Simulation summary

Compound & Space group & Case & Functional & Remark & E_surf [J/m2] \\
\hline
KAu5Ga8 & P-3m1 & (0001) surface, another cut & r2SCAN & - & 0.54 \\
AgCd3 & Fm-3m & (311) surface & r2SCAN & perhaps lowered by a distortion & 0.54 \\
Na₂CaTi₃W₃FeCo₅As₉(101) surface & Cm, monoclinic & NM calculation & r2SCAN & may be polar & 1.46 \\
HgAl₂SnP₄(102) surface & I4̄, tetragonal & - & r2SCAN & - & 0.82 \\
ThBeSi & P63/mmc & (10-13) surface & r2SCAN & - & 1.83 \\
CaMnO3 & Pnma & (101) surface & r2SCAN & may be polar & 1.44 \\
Zr2Al5Si & P21/m & (121) surface & r2SCAN & - & 1.52 \\
ZrNb₃(110) surface & Fm3̄m, cubic & - & r2SCAN & - & 1.92 \\
Na₂CS₃(111̄) surface & C2/c, monoclinic & - & r2SCAN & perhaps lowered by a distortion & 0.16 \\
ZrTe₂Br₅(110) surface & C2/m, monoclinic & - & r2SCAN+rVV10 & - & 0.21 \\
Mg5Ag5Sb & P3m1 & (0001) surface & r2SCAN+rVV10 & - & 0.82 \\
Ba₃La₄O₉(011̄5) surface & R3, rhombohedral & - & r2SCAN & - & 0.76 \\
(As₂)(S₆)₂(As₄O₆)₂(112̄6) surface & R3̄m, rhombohedral & - & r2SCAN+rVV10 & - & 0.09 \\
ZnSb2 & I41/amd & (101) surface & r2SCAN & - & 0.45 \\
BiSnTe(0001) surface & P3̄m1, trigonal & - & r2SCAN+rVV10 & - & 0.23 \\
Y₁₅Bi₄Mg₅AsSe₁₅(011̄5) surface & R3̄m, rhombohedral & - & r2SCAN+rVV10 & - & 0.56 \\
Te₂Se₄(100) surface & P1̄, triclinic & - & r2SCAN+rVV10 & - & 0.21 \\
FeCoNi₆(110) surface & Fm3̄m, cubic & - & r2SCAN & - & 2.62 \\
NaC6 & Pmmm & (001) surface & r2SCAN & - & 0.12 \\
MgMo₃Te₄I₄(011̄5) surface & R3m, rhombohedral & - & r2SCAN+rVV10 & may be polar & 0.42 \\
MgCdInAsSe₂(112̄0) surface & P6₃mc, hexagonal & - & r2SCAN & - & 0.45 \\
Mg2GaAlO5 & Ima2 & (010) surface & r2SCAN & - & 1.35 \\
PbGe₄Te₅(101̄7) surface & R3m, rhombohedral & - & r2SCAN+rVV10 & - & 0.41 \\
LuCu₂ScS₄(011̄4) surface & P3m1, trigonal & - & r2SCAN & - & 0.56 \\
Lu₄Ti₃O₁₂(12̄0) surface & P1, triclinic & - & r2SCAN & - & 1.06 \\
Nb₅PS₄(101̄1) surface & P6̄m2, hexagonal & - & r2SCAN & - & 1.53 \\
ZrI₂(0001) surface & P6₃/mmc, hexagonal & - & r2SCAN+rVV10 & - & 0.15 \\
HfTa2N & P4/nmm & (111) surface & r2SCAN & - & 2.43 \\
Ag₃Sn₂Si₃P₆(321) surface & I4̄3m, cubic & - & r2SCAN+rVV10 & may be polar & 1.11 \\
GeClF(100) surface & P2₁3, cubic & - & r2SCAN & - & 0.06 \\
BaSr₂AlP₃(001) surface & Cmce, orthorhombic & - & r2SCAN+rVV10 & - & 0.52 \\
PbSe2 & Pa-3 & (100) surface & r2SCAN+rVV10 & - & 0.26 \\